Computed values

amorphous Cu50Zr50 with one Cu atom replaced by La, site-averaged / PBEsol on r2SCAN geometries (remark: not checked against measurements; a learned potential made the glass; some hops differ from the host atom's; only 1 site gave a value; sites were chosen for an easy hop of the host's atom) / binding energy of the solute–V_Cu pair at neighbouring sites (positive = bound): -0.19 eV
zinc blende CdTe, point defect Pd_Cd, μ_tot(q = +1) = 3 μB, μ_tot(q = 0) = 2 μB / HISS (remark: such values missed their lab check) / vertical emission energy for radiative electron capture at charge state +1: 1.47 eV / vertical optical transition energy for hole ionization at q = +1: 0.37 eV
Ti (space group No. 194), suspended (0001)-oriented film, 0.46 nm in thickness,, at 300 K, for charge transport in the [11-20] direction in a slab of 2 atomic planes / r2SCAN meta-GGA (remark: not checked against measurements; magnetic here, unlike the bulk, perhaps spuriously) / Sharvin conductance per unit width with EF shifted by -0.2 eV: 3.13 G₀/nm / Sharvin conductance per unit width with EF shifted by -0.1 eV: 2.40 G₀/nm / Sharvin conductance per unit width with EF shifted by +0.1 eV: 2.71 G₀/nm / Sharvin conductance per unit width with EF shifted by +0.2 eV: 2.92 G₀/nm
stibnite Sb2S3 (space group No. 62), point defect Sn_S, 4c site, 3-fold coordinated by antimony, average site–Sb distance 2.75 Å / r2SCAN+rVV10 / Sn–S nearest-neighbour bond length for charge 0: 2.60 Å / Δr(Sn) from the lattice site, q = 0: 0.74 Å / Sn–Sb nearest-neighbour bond length for charge -2: 2.83 Å / Δr(Sn) from the lattice site, q = -2: 0.27 Å
Ge(100)-(2×1):H with one H per dimer Ge, ordered monolayer of the alkene C8H7F9 (Ge-H* + R-CH=CH2 → Ge-CH2CH2R*, R = 1H,1H,2H,2H-perfluorohexyl), surface density 3.13 molecules per nm², 2 in each cell / optB88-vdW on rev-vdW-DF2 geometries (remark: not checked against measurements) / reaction energy per molecule relative to the uncoated surface and gas-phase molecules (negative = favorable): -2.06 eV
WC (space group No. 187), WC structure, strained along the (11-20) normal, in-plane lattice vectors fixed / r2SCAN meta-GGA / small-strain constrained modulus: 737 GPa
zinc blende ZnS (space group No. 216), Al_Zn–Na_Zn pair, charge 0, Cs symmetry, atom: the defect's Al, with 4 S as neighbours / r2SCAN meta-GGA (remark: the defect has a further local mode, which wasn't calculated) / Einstein frequency along the stiffest axis (all other atoms fixed): 381 cm-1 / Einstein-oscillator wavenumber ν̃_E for one atom vibrating along its second-stiffest axis in an otherwise rigid lattice: 352 cm-1 / lowest vibrational wavenumber from the single-atom partial Hessian (all other atoms frozen): 344 cm-1
4H-SiC, Si_C–V_C pair, C(h) and C(k) sites, total magnetization 0 μ_B (q = 0) and 1 μ_B (q = -1) / r2SCAN meta-GGA (remark: such values missed their lab check) / lattice relaxation energy in charge state 0, starting from the relaxed structure of charge state -1: 0.51 eV / Huang-Rhys parameter for charge state 0, from the relaxed geometry of charge state -1: 12 / effective vibrational quantum ħΩ at charge 0 along the generalized coordinate Q between charge states 0 and -1: 39 meV / lattice relaxation energy in charge state -1, starting from the relaxed structure of charge state 0: 0.48 eV / Huang-Rhys parameter for charge state -1, from the relaxed geometry of charge state 0: 11 / effective vibrational quantum ħΩ at charge -1 along the generalized coordinate Q between charge states 0 and -1: 38 meV
hydroxylated monoclinic HfO2(-111) slab carrying 2.3 bridging and 2.3 terminal OH groups per square nanometer, gain peak (mostly the O-H stretch of weakly hydrogen-bonded OH bonded to two Hf) in the infrared difference spectrum (after less before, reacting groups only, field normal to the surface, 20 cm-1 line width) of the step O-H* + SiH3(NSi2H6) → O-SiH3* + disilazane, lateral cell size 1.3 nm² / r2SCAN+rVV10 (remark: not checked against measurements; the product may have lower forms) / IR intensity gain per cell, expressed as a single line of equal peak height: 14 km/mol
low-cristobalite SiO2 (101) facet terminated by single silanols at 4.9/nm², surface O atom (bonded to Si, and to Ta of the adsorbate; 0.1 Å above the adsorbate-free surface's top heavy atom) beside the adsorbed product of the step O-Ta(NMe2)4* + NH3 → O-Ta(NH2)(NMe2)3* + HNMe2 (earlier: Ta(NMe2)5 binds at O-H and loses NMe2 as HNMe2), coverage = 0.61/nm2 / r2SCAN ΔSCF on r2SCAN+rVV10 geometries (remark: its lab check passed, but had no case like this; the product may have lower forms) / EB(O 1s) (adsorbate-free surface E_vac = 0, calibrated to one experimental line): 536.41 eV / O 1s BE shift from the substrate signal: -1.56 eV / initial-state part of BE(O 1s) − BE(substrate O 1s): -0.72 eV / screening component of the substrate-referenced oxygen 1s binding-energy shift: -0.84 eV
isolated Zn adatom at the B-type step (triangular microfacet) on Ru(0001) / RPBE (remark: the same calculation in r2SCAN+rVV10 missed its lab check on barriers) / migration barrier on the upper terrace, by hopping: 0.080 eV / ledge diffusion barrier, hopping at the foot of the step: 0.312 eV / step-edge crossing barrier for a downward hop, referenced to the adatom at the upper edge: 0.321 eV / saddle-point energy for hopping down the step relative to the terrace-diffusion saddle point: 0.325 eV
the reaction Rh(acac)(cod)* → Rh(CH3C(O)CHC(CH2)O)(cod)* + H* on Rh(211) precovered with 11.2 B per nm², 1.78 nm² cell, acac: acetylacetonate, cod: 1,5-cyclooctadiene / rev-vdW-DF2 (remark: the surface itself rearranges) / C-H bond length in the transition state (breaking bond): 1.53 Å / magnitude of the TS imaginary frequency with the slab atoms held fixed: 982 cm-1 / q_ads(TS), net Bader charge: -0.70 e / zero-point energy contribution to the forward activation barrier: -0.13 eV
hydroxylated (-111) surface of monoclinic ZrO2 with 4.5 bridging OH groups per nm², band of the bend of OH bonded to Hf and Zr (mixed with the bend of OH bonded to Hf and two Zr; the highest in wavenumber of 3 such; one mode per cell) at the reacting site after the step O-HfCl3* + H2O → O-HfCl2(OH)* + HCl (earlier: HfCl4 binds at O-H and loses Cl as HCl), lateral cell size 1.3 nm² / r2SCAN+rVV10 (remark: not checked against measurements; the product may have lower forms) / IIR per cell (E ⊥ surface): 24 km/mol
H interstitial in an amorphous In-Hf mixed oxide (In:Hf = 5:1 by moles of metal) / HSE06 (relaxed in HSE06) + transition-state theory with r2SCAN prefactors (remark: a learned potential made the glass; the activation energy is too high, to judge by measurements on In-Ga-Zn oxides) / sample-to-sample standard deviation of the diffusion activation energy, charge +1, 100–400 °C: 0.21 eV
Ta2C (space group P-3m1), N migration by the interstitial mechanism, in the fastest direction, within the (001) plane, under 1 bar each of NH3 and H2, as if the solution stayed dilute and no compound formed / r2SCAN + harmonic transition-state theory (remark: not checked against measurements; one saddle of the network is mostly a move of host atoms, with an assumed prefactor; beyond the dilute limit, so only a formal value) / log10 permeability in atoms/(m·s) at 100 °C: -3.9 / log10 permeability in atoms/(m·s) at 400 °C: 8.3 / log10 permeability in atoms/(m·s) at 800 °C: 14.1
reaction Cu(CH3)* + H* → Cu* + CH4* on Al/Cu-terminated η2-CuAl(001) (axes b < c < a) / rev-vdW-DF2 (remark: this method missed its lab check; a lower minimum lies just before the saddle) / activation barrier from reactants adsorbed at infinite separation: 1.10 eV
MgZnO2 (Pmc2₁) with Ce replacing 3.12% of the Zn atoms, a dopant density of 6.6×10²⁰ cm⁻³, ordered-alloy model without spin-orbit coupling, periodic arrangement of neutral dopant atoms, undoped bulk r2SCAN cell dimensions / LAK on r2SCAN geometries (remark: not checked against measurements) / CBM weight on Ce: 4.1 % / conduction-band-edge spin splitting ΔEc (minority − majority): 0.014 eV
reaction Hf(cyclo[C(CH2)CHCHCHCH])(CH3O)(MeCp)(CH3)* → Hf(CH3O)(MeCp)(CH3)* + cyclo[C(CH2)CHCHCHCH]* on Si-terminated HfSi(210) (axes b < c < a) / optB88-vdW//rev-vdW-DF2 (remark: this method puts whole depositions too far uphill; an adsorbate's ring lies on the surface, and has nearly left its metal) / ΔEr (each adsorbed species calculated separately): -0.84 eV
In-Ga-O in the amorphous phase (In:Ga at. ratio 1:2), O atom (bonded to 2 In and 2 Ga; 3.98 Å from the defect) at interstitial H (charge -1; as H on metal; nearest metals Ga at 1.5 Å, Ga at 2.8 Å, Ga at 3.0 Å, Ga at 3.3 Å and In at 3.4 Å) / r2SCAN meta-GGA (remark: not checked against measurements; a learned potential made the glass; usually not the lowest form at this charge; without the cell's charged background, about 0.2 eV higher per unit of positive charge; with the core hole its sign may differ) / initial-state chemical shift of the O 1s binding energy from its mean in the defect-free film: 0.29 eV / initial-state oxygen 1s core-electron binding energy minus that of the same atom without the defect: -0.09 eV
In-Zn-O in the amorphous phase (In:Zn at. ratio 1:5), O atom (bonded to 4 Zn at 1.96 to 2.09 Å), quenched sample no. 6, free of defects / r2SCAN meta-GGA (remark: such values missed their lab check; a learned potential made the glass) / oxygen-17 quadrupolar coupling C_Q: 2.33 MHz / electric-field-gradient (EFG) asymmetry η: 0.53
amorphous Ga-Zn oxide (Ga:Zn = 5:1), Ga atom (neighbours O at 1.81, 1.84 and 1.86 Å; nearest metal Ga at 2.73 Å; 1.86 Å from the defect) with the most spin in its sphere at an O vacancy with one H 2.2 Å away (charge 0; as H on metal; the missing O was bonded to 2 Ga and 1 Zn; the metals nearest to the vacant site are Ga at 1.8 Å, Ga at 2.0 Å, Zn at 2.4 Å, Ga at 3.1 Å and Ga at 3.1 Å) / r2SCAN meta-GGA (remark: not checked against measurements; a learned potential made the glass; this method's Ga and In couplings were 30 to 70% too small in two measured radicals; the isotropic part lacks core polarization; this form is never the stable one in HSE06) / isotropic component of the ⁶⁹Ga hyperfine coupling tensor: 959 MHz / smallest-magnitude principal value of the ⁶⁹Ga hyperfine tensor: 894 MHz / intermediate-magnitude principal component of the gallium-69 hyperfine interaction: 899 MHz / largest-magnitude principal component of the gallium-69 hyperfine interaction: 1084 MHz
amorphous oxide with a metal composition of In:Ga:Zn = 2:3:1, In atom (bonded to 6 O; 3.87 Å from the defect) (the higher in coupling of 2 such) at an O vacancy with one H 5.5 Å away (charge +1; as H on metal; the missing O was bonded to 1 In and 2 Ga; the metals nearest to the vacant site are Ga at 1.8 Å, Ga at 2.1 Å, In at 2.3 Å, Ga at 2.8 Å and Ga at 3.3 Å) / r2SCAN meta-GGA (remark: such values missed their lab check, which had only other elements; a learned potential made the glass) / C_Q(¹¹⁵In): 233 MHz / electric-field-gradient (EFG) asymmetry η: 0.47
Ti2N (space group P42/mnm), interstitial Cl, most stable site, Cl taken from HCl with release of H2 / PBEsol on rescaled r2SCAN geometries (remark: not checked against measurements; the lowest interstitial has a host atom off its site, which may take a high barrier to reach; in the undisturbed crystal it would dissolve less, bind to vacancies more strongly and perhaps move faster) / energy of solution ΔE_sol (ZPE not included): 2.23 eV / energy of solution corrected for zero-point vibrations using r2SCAN frequencies: 2.26 eV
diffusion of the Ir vacancy along the Σ3 (111)[1-10] symmetric tilt grain boundary in CsCl-type IrAl / DFT (PBEsol) (remark: not checked against measurements) / migration barrier in the easiest direction minus the bulk's, plus the segregation energy: -1.35 eV